First-principles data

According to r2SCAN on r2SCAN+rVV10 geometries, a surface Hf atom (bonded to 3 O, 4 F and H; 2.2 Å below the adsorbate-free surface's top heavy atom) beside intact adsorbed SiH3(NiPr2) on fluorinated (-111) surface of monoclinic HfO2 with 18.3 F atoms per nm² (coverage 0.76 per nm²) (remark: the surface is metastable, as it has a lower form; a bond of the surface opens) has a ground-state partial charge on Hf from Bader analysis of 2.67 e.